Calculated properties

yttrium copper magnesium sulfide Y2Cu2MgS5 [Cmcm] | r²SCAN+rVV10 | formation enthalpy: -1.6 eV per atom
thallium scandium titanium telluride Tl2ScTiTe4 [P2/m] | r2SCAN | formation enthalpy: -0.9 eV per atom
Y3FeNi intermetallic [C2/m] | r2SCAN | bulk modulus B: 54 GPa
ZrAs2Se5 [C2] | r²SCAN+rVV10 | ρ_calc: 5.10 g/cc | cohesion energy: 3.82 eV per atom
Cu2In2O5 [P21212], start: HSE06 | spin-polarised G0W0@HSE06 | onset of empty d states above E_C in HSE06-based G0W0: 1.36 eV
zirconium ruthenium oxide ZrRu2O6 [Pbcn] | r2SCAN | ρ_calc: 6.49 g/cc | energy above the lowest-energy combination of other phases: 111 meV/atom | cohesion energy: 5.86 eV per atom
Rb3Au3Bi2 intermetallic [R-3m] | r²SCANh | magnetic moment per atom: 0.0 μB/atom
MgNi3Pd4 intermetallic [P4/mmm], (113) surface plane | PBEsol | γ_surf: 1.8 J m-2
palladium indium arsenide Pd3InAs3 [Pmn21] | r²SCAN+rVV10 | mean atomic volume: 18 Å³/atom
iridium tantalum oxide IrTaO5 [P-1] | r²SCAN+rVV10 | maximum local magnetic moment: 0.61 μ_B | saturation magnetization: 0.00 T | magnitude of the spin polarisation P at the Fermi energy: 0.00 % | energy of the lowest non-ferromagnetic order relative to the ferromagnetic state: -23 meV per magnetic atom
iron palladium antimonide FePdSb2 [P-3m1] | r²SCAN+rVV10 | mean atomic volume: 20 Å³/atom
NaCo2O4 [I41/amd] | r²SCAN+U | formation enthalpy: -1.2 eV per atom
yttrium germanide Y3Ge [Pnma] | r2SCAN | formation enthalpy: -0.6 eV per atom
lead magnesium oxide PbMg2O4 [R3m] | HSE06 | calculated E_g^dir: 1.57 eV
Fe2ZnGa3Ge2 [P21/c] | r2SCAN | magnetic moment per atom: 0.1 μB/atom
cobalt iron vanadium oxide CoFeVO5 [Pnma] | r²SCAN+U | magnetic moment per atom: 0.2 μB/atom
SrAu3Al4 intermetallic [P4/mmm] | r2SCAN | formation enthalpy: -0.6 eV per atom
RuIrTeO6 [P42nm] | r²SCAN+rVV10 | ρ_calc: 8.45 g/cc | energy above the lowest-energy combination of other phases: 111 meV/atom | cohesion energy: 4.78 eV per atom | density of states at the Fermi energy: 0.37 per eV per atom
scandium gallium oxide Sc3GaO4 [P21/c] | r2SCAN | mean atomic volume: 13 Å³/atom
magnesium manganese oxide MgMn6O12 [Cc] | r²SCAN+U | magnetic moment per atom: 0.0 μB/atom
silver copper selenide AgCu2Se2 [P21/m] | r²SCAN+rVV10 | ρ_calc: 7.04 g/cc | cohesion energy: 3.49 eV per atom | density of states at the Fermi energy: 0.483 per eV per atom
MnFe5 intermetallic [F-43m], double counting: fixed, bands: r2scan, kelvin: 600 | r²SCAN+DMFT at 600 K with a fixed double counting, paramagnetic | paramagnetic DMFT band gap: 0.0 eV | largest long-lived local moment of the paramagnet along a single axis from dynamical mean-field theory: 2.68 μ_B | max. local √⟨m_z²⟩ (DMFT): 3.16 μ_B
vanadium nitride VN [P63/mmc] | r2SCAN | maximum local magnetic moment: 0.90 μ_B | saturation magnetization: 0.00 T | magnitude of the spin polarisation P at the Fermi energy: 0.00 % | energy of the lowest non-ferromagnetic order relative to the ferromagnetic state: -44 meV per magnetic atom
Ag2CuPO4 [P-1] | r²SCAN+rVV10 | ρ_calc: 6.28 g/cc | energy above the lowest-energy combination of other phases: 58 meV/atom | cohesion energy: 4.46 eV per atom | density of states at the Fermi energy: 0.24 per eV per atom
rubidium rhodium oxide Rb3RhO2 [P41212] | r2SCAN | formation enthalpy: -1.0 eV per atom
niobium vanadium oxide NbV2O6 [Pca21] | r²SCAN+U (remark: the magnetic order is undecided) | maximum local magnetic moment: 1.50 μ_B | energy of the lowest non-ferromagnetic order relative to the ferromagnetic state: 0.0 meV per magnetic atom
SnNbO3 [P-1] | r²SCAN+rVV10 | ρ_calc: 5.38 g/cc | energy above the lowest-energy combination of other phases: 148 meV/atom | cohesion energy: 5.98 eV per atom
Co14Ni [P42/mnm] | r2SCAN | maximum local magnetic moment: 2.04 μ_B | saturation magnetization: 1.91 T | magnitude of the spin polarisation P at the Fermi energy: 77 % | energy of the lowest non-ferromagnetic order relative to the ferromagnetic state: 126 meV per magnetic atom
lithium yttrium iron sulfide Li2Y2FeS5 [C2/m] | r2SCAN | ρ_calc: 3.52 g/cc | energy above the lowest-energy combination of other phases: 58 meV/atom | cohesion energy: 4.83 eV per atom
ReSiO4 [C2/m] | HSE06 | formation enthalpy: -2.0 eV per atom
BaAgAs [P-6m2] | HSEsol | calculated E_g^dir: 1.03 eV | calculated band gap with SOC: 0.24 eV | ρ_calc: 6.57 g/cc | energy above the lowest-energy combination of other phases: 26 meV/atom
nickel iridium oxide NiIr2O5 [Pnnm] | r²SCAN+U | ρ_calc: 10.35 g/cc | energy above the lowest-energy combination of other phases: 146 meV/atom | density of states at the Fermi energy: 0.35 per eV per atom